First-principles data

We ran r2SCAN on HSE06 geometries on a complex of a carbon-on-oxygen substitution and a zirconium-on-hafnium substitution in baddeleyite-type hafnium oxide (charge +1, spin 1/2, on the O site with 3 Hf at a mean 2.08 Å, about C1 symmetry, nucleus: O with 3 Hf at 2.04 to 2.10 Å, 2.75 Å from the atom with the most spin) and found that its ¹⁷O NQCC is -0.74 MHz and its ∫(ρ↑ − ρ↓) dV over the atom's Voronoi cell is 0.029 electrons.
We ran r2SCAN on HSE06 geometries on a ruthenium interstitial in alpha-alumina (space group R-3c) (charge -1, spin 1/2, about C1 symmetry, nucleus: O with 3 Al at 1.86 to 2.01 Å and 1 Ru at 2.01 Å, 2.01 Å from the atom with the most spin) (remark: this charge is never the stable one; the sign means little, as η is near 1) and found that its ¹⁷O NQCC is -3.71 MHz.